Simulation summary

Within rev-vdW-DF2, the dissociation of adsorbed RhCl(PF3) into adsorbed Rh(PF3) and Cl on Rh(111) is found to have a Rh-Cl distance in the transition state (breaking bond) of 3.06 Å, a magnitude of the transition state's imaginary frequency (rigid slab) of 83 cm-1, a net Bader charge on the adsorbate in the transition state of -0.35 e and a zero-point correction to the forward barrier of -0.02 eV.
Within rev-vdW-DF2, RhCl(PF3)(a) → Rh(PF3)(a) + Cl(a) on RhAl(110)-Al/Rh (remark: the saddle has no imaginary mode on a rigid slab) is found to have a Rh-Cl distance in the transition state (breaking bond) of 4.33 Å, a net Bader charge on the adsorbate in the transition state of -1.62 e and a zero-point correction to the forward barrier of -0.01 eV.
the reaction RhCl(CO)2* + SiI3* → Rh(CO)2* + SiClI3* on Si-terminated MnP-type RhSi(011) (axes b < a < c) was studied in rev-vdW-DF2 (remark: a reactant or product has no intact minimum; further bonds break past the saddle), where its Rh-Cl distance in the transition state (breaking bond) equals 2.83 Å, its Cl-Si distance in the transition state (forming bond) equals 2.58 Å, its magnitude of the transition state's imaginary frequency (rigid slab) equals 113 cm-1 and its net Bader charge on the adsorbate in the transition state equals -1.00 e.